Formula	Case	Functional	Remark	Result
clean TiN (100) facet	reaction [C4H9S]* + ZnEt2 → Et* + [C4H9S]ZnEt (ZnEt2 = diethylzinc) at a full inhibitor layer of butanethiol (bound by BuSH → C4H9S* + ½ H2; 5.6 per nm²), less one molecule per cell,, 1.78 nm² supercell, gas pressure 10 Pa	transition-state theory on rev-vdW-DF2//r²SCAN+rVV10	not checked against measurements; the reference layer relaxed to a lower form; with estimated vibrations	log10(net TOF / s⁻¹) at 150 °C, without competing reactions -8.2; log10(net TOF / s⁻¹) at 250 °C, without competing reactions -6.1; log10(net TOF / s⁻¹) at 350 °C, without competing reactions -4.9
bare Cu(111) slab	reaction [C5H7O2]* + Ru(PhEt)(Et-chd) → [C5H7O2]Ru(PhEt)* + Et-chd (Ru(PhEt)(Et-chd) = (1-ethyl-1,4-cyclohexadiene)(ethylbenzene)ruthenium) at a full inhibitor layer of acetylacetone (enol) (bound by Hacac → C5H7O2* + ½ H2; 2.7 per nm²), less one molecule per cell,, 1.48 nm² supercell, gas pressure 10 Pa	transition-state theory on rev-vdW-DF2//r²SCAN+rVV10	not checked against measurements; from a constrained structure, not a true saddle; the constraint may raise the top; the true top may be higher; with estimated vibrations	log10(net TOF / s⁻¹) at 150 °C, without competing reactions -8.4; log10(net TOF / s⁻¹) at 250 °C, without competing reactions -6.7; log10(net TOF / s⁻¹) at 350 °C, without competing reactions -5.5
bare Ta(110) slab	reaction RuO4 → Ru* + O* + O* + O* + O* (in which further bonds part too), 1.23 nm² supercell, gas pressure 10 Pa	transition-state theory on rev-vdW-DF2//r²SCAN+rVV10	this method missed its lab check on sticking probabilities; a higher saddle may lie on the way; a lower, reacted state exists; a structure isn't fully relaxed; other bonds change too	log10(net TOF / s⁻¹) at 150 °C, without competing reactions 4.3; log10(net TOF / s⁻¹) at 250 °C, without competing reactions 4.3; log10(net TOF / s⁻¹) at 350 °C, without competing reactions 4.2; log10(net TOF / s⁻¹) at 450 °C, without competing reactions 4.2
Mo(110), with half a layer of O in threefold hollows (2×1)	reaction RuCp2 → C10H9Ru* + H* (by C-H scission, on the surface's metal atoms; RuCp2 = bis(cyclopentadienyl)ruthenium), 1.12 nm² cell, gas at 10 Pa	transition-state theory on r²SCAN+rVV10	this method missed its lab check on sticking probabilities; assumes that the H is carried off	log10(net TOF / s⁻¹) at 150 °C, without competing reactions 1.5; log10(net TOF / s⁻¹) at 250 °C, without competing reactions 1.2; log10(net TOF / s⁻¹) at 350 °C, without competing reactions 1.1; log10(net TOF / s⁻¹) at 450 °C, without competing reactions 1.0
native oxide of tungsten, modeled as amorphous WO3 with 4.1 OH per nm²	reaction Mo(PhEt)2 → C16H19Mo* + H* (by C-H scission; Mo(PhEt)2 = bis(ethylbenzene)molybdenum), 1.46 nm² supercell, gas pressure 10 Pa	transition-state theory on rev-vdW-DF2//r²SCAN+rVV10	this method missed its lab check on sticking probabilities; a by-product's leaving isn't counted; a lower path may exist; a structure isn't fully relaxed; an electron probably moves on adsorption; an upper limit; one patch of a glass that a learned potential made; the adsorbed molecule is an ion; with estimated vibrations	log10(net TOF / s⁻¹) at 150 °C, without competing reactions -28.8; log10(net TOF / s⁻¹) at 250 °C, without competing reactions -22.6; log10(net TOF / s⁻¹) at 350 °C, without competing reactions -19.5; log10(net TOF / s⁻¹) at 450 °C, without competing reactions -17.2
amorphous HfO2 film surface with an areal OH density of 6.7/nm²	reaction CoCp2 → Co(C5H5)* + C5H5* (CoCp2 = bis(cyclopentadienyl)cobalt), 1.19 nm² supercell, gas pressure 10 Pa	transition-state theory on r²SCAN+rVV10	this method missed its lab check on sticking probabilities; a lower path may exist; a spin crossing wasn't calculated; a structure isn't fully relaxed; its electronic state is in doubt; one patch of a glass that a learned potential made; the path was followed in a higher electronic state; the product can fall back, so it assumes a further step that takes 1 s; the saddle covers only part of the step; with estimated vibrations	log10(net TOF / s⁻¹) at 150 °C, without competing reactions -15.2; log10(net TOF / s⁻¹) at 250 °C, without competing reactions -14.9; log10(net TOF / s⁻¹) at 350 °C, without competing reactions -14.7; log10(net TOF / s⁻¹) at 450 °C, without competing reactions -14.5
bare W(110)	reaction MoO2(acac)2 → C10H13MoO6* + H* (by C-H scission; MoO2(acac)2 = bis(acetylacetonato)dioxomolybdenum) at a full inhibitor layer of bis(dimethylamino)dimethylsilane (bound by SiMe2(NMe2)2 → SiC4H12N* + C2H6N*; 1.3 per nm²), less one molecule per cell,, 1.48 nm² cell, gas at 10 Pa	transition-state theory on rev-vdW-DF2//r²SCAN+rVV10	not checked against measurements; assumes that the H is carried off; with estimated vibrations	log10(net TOF / s⁻¹) at 150 °C, without competing reactions 4.2; log10(net TOF / s⁻¹) at 250 °C, without competing reactions 4.1; log10(net TOF / s⁻¹) at 350 °C, without competing reactions 4.1
bare Ru(0001) slab	reaction HfCp2Me2 → C12H15Hf* + H* (by C-H scission; HfCp2Me2 = bis(cyclopentadienyl)dimethylhafnium) at a full inhibitor layer of (dimethylamino)trimethylsilane (bound by SiMe3(NMe2) → SiC5H14N* + ½ H2; 1.9 per nm²), less one molecule per cell,, 1.57 nm² supercell, gas pressure 10 Pa	transition-state theory on r²SCAN+rVV10	not checked against measurements; an unconfirmed saddle; no path to this product was searched; the inhibitors move aside, over an unknown barrier; with estimated vibrations	log10(net TOF / s⁻¹) at 150 °C, without competing reactions 4.1; log10(net TOF / s⁻¹) at 250 °C, without competing reactions 4.1; log10(net TOF / s⁻¹) at 350 °C, without competing reactions 4.1
Ge(100)-(2×1), with one H on each dimer atom	reaction Ge-H* + Hf(NMe2)4 → Ge-NMe2* + HfH(NMe2)3 (Hf(NMe2)4 = tetrakis(dimethylamido)hafnium), 1.28 nm² cell, gas at 10 Pa	transition-state theory on ωB97M-V//r²SCAN+rVV10	r2SCAN+rVV10 missed its lab check on sticking probabilities; a lower path may exist; with estimated vibrations	log10(net TOF / s⁻¹) at 150 °C, without competing reactions -6.2; log10(net TOF / s⁻¹) at 250 °C, without competing reactions -5.0; log10(net TOF / s⁻¹) at 350 °C, without competing reactions -4.5; log10(net TOF / s⁻¹) at 450 °C, without competing reactions -4.1
Cu2O(100) with 5.6 bridging OH per nm² (a model of copper's native oxide), carrying the product of O-H* + CoCp2 → O-Co(C5H5)* + CpH	reaction Co(C5H5)* + H2 → CoH(C5H5)* + H* (with that H on an atom that held the fragment), 1.43 nm² supercell, gas pressure 10 Pa	transition-state theory on rev-vdW-DF2//r²SCAN+rVV10	not checked against measurements; a bond of the adsorbed molecule is much longer than in the gas; a spin crossing wasn't calculated; the precursor's own reaction is doubtful; the product can fall back, so it assumes a further step that takes 1 s	log10(net TOF / s⁻¹) at 150 °C, without competing reactions -2.7; log10(net TOF / s⁻¹) at 250 °C, without competing reactions -3.3; log10(net TOF / s⁻¹) at 350 °C, without competing reactions -4.4; log10(net TOF / s⁻¹) at 450 °C, without competing reactions -5.3
amorphous TiO2 surface with an OH density of 4.1 nm⁻² and chemisorbed O-MoO2(acac)* formed when MoO2(acac)2 reacts at O-H* and releases Hacac	reaction MoO2(acac)* + H2 → MoHO(OH)(acac)*, 1.46 nm² supercell, gas pressure 10 Pa	transition-state theory on HSE06-D3(BJ)//r²SCAN+rVV10	not checked against measurements; one patch of a glass that a learned potential made; the precursor's own reaction is doubtful; the product can fall back, so it assumes a further step that takes 1 s; with estimated vibrations	log10(net TOF / s⁻¹) at 150 °C, without competing reactions -20.5; log10(net TOF / s⁻¹) at 250 °C, without competing reactions -18.7; log10(net TOF / s⁻¹) at 350 °C, without competing reactions -17.4; log10(net TOF / s⁻¹) at 450 °C, without competing reactions -16.6
bare cubic TaN(100), distorted	reaction SiMe3(NMe2) → SiMe3* + NMe2* (SiMe3(NMe2) = (dimethylamino)trimethylsilane), 1.54 nm² cell, gas at 10 Pa	transition-state theory on rev-vdW-DF2//r²SCAN+rVV10	this method missed its lab check on sticking probabilities; a structure isn't fully relaxed; its electronic state is in doubt; the ideal slab's distortion is peculiar to this cell; the product can fall back, so it assumes a further step that takes 1 s; the saddle may be that of another motion	log10(net TOF / s⁻¹) at 150 °C, without competing reactions -1.5; log10(net TOF / s⁻¹) at 250 °C, without competing reactions -4.1; log10(net TOF / s⁻¹) at 350 °C, without competing reactions -5.8; log10(net TOF / s⁻¹) at 450 °C, without competing reactions -7.0
amorphous Al2O3 film surface with an areal OH density of 7.2/nm²	reaction O-H* + InCp → O-In* + CpH (InCp = (cyclopentadienyl)indium) at a full inhibitor layer of aniline (bound by aniline + OH* → C6H6N* + H2O; 4.5 per nm²), 1.11 nm² supercell, gas pressure 10 Pa	transition-state theory on rev-vdW-DF2//r²SCAN+rVV10	not checked against measurements; one patch of a glass that a learned potential made; the slab has a lower form; with estimated vibrations	log10(net TOF / s⁻¹) at 150 °C, without competing reactions -21.0; log10(net TOF / s⁻¹) at 250 °C, without competing reactions -16.9; log10(net TOF / s⁻¹) at 350 °C, without competing reactions -14.1
β-Si3N4(0001) with 6.0 OH and 6.0 NH per nm², carrying the product of O-H* + Ru(EtCp)(dmpd) → O-Ru(EtCp)* + Hdmpd	reaction Ru(EtCp)* + H2 → RuH* + EtCpH, 1.50 nm² cell, gas at 10 Pa	transition-state theory on optB88-vdW//r²SCAN+rVV10	not checked against measurements; a lower path may exist; a structure isn't fully relaxed; includes a rearrangement of the surface; the product can fall back, so it assumes a further step that takes 1 s; the reference surface relaxed to a lower form; the slab has a lower form; with estimated vibrations	log10(net TOF / s⁻¹) at 150 °C, without competing reactions -14.5; log10(net TOF / s⁻¹) at 250 °C, without competing reactions -13.9; log10(net TOF / s⁻¹) at 350 °C, without competing reactions -13.6; log10(net TOF / s⁻¹) at 450 °C, without competing reactions -13.3
bare (001) face of TiSi2 in the C54 structure (Strukturbericht notation)	reaction C2H5O* → C2H5* + O* at a full inhibitor layer of ethanol (bound by EtOH → C2H5O* + H*; 5.1 per nm²), 1.57 nm² supercell	transition-state theory on optB88-vdW//r²SCAN+rVV10	r2SCAN+rVV10 missed its lab check on layers' densities and losses; a lower path may exist; other bonds change too; the loss may only thin the layer; the product can fall back, so it assumes a further step that takes 1 s; the products may lie far above their lowest places; the slab has a lower form; with estimated vibrations	log10(net TOF / s⁻¹) at 150 °C, without competing reactions -4.8; log10(net TOF / s⁻¹) at 250 °C, without competing reactions -1.4; log10(net TOF / s⁻¹) at 350 °C, without competing reactions -0.5; log10(net TOF / s⁻¹) at 450 °C, without competing reactions -0.4
wurtzite-type CoO(0001) surface with a bridging OH coverage of 5.7 nm⁻² (model of the native oxide of Co)	reaction [C6H6N]* + Ru(tmm)(CO)3 → [C6H6N]Ru(tmm)(CO)2* + CO (Ru(tmm)(CO)3 = tricarbonyl(trimethylenemethane)ruthenium) at a full inhibitor layer of aniline (bound by aniline + OH* → C6H6N* + H2O; 3.6 per nm²), 1.40 nm² supercell, gas pressure 10 Pa	transition-state theory on r²SCAN+rVV10	not checked against measurements; from a constrained structure, not a true saddle; the final products' energy is unknown; with estimated vibrations	log10(net TOF / s⁻¹) at 150 °C, without competing reactions -44.6; log10(net TOF / s⁻¹) at 250 °C, without competing reactions -36.2; log10(net TOF / s⁻¹) at 350 °C, without competing reactions -30.5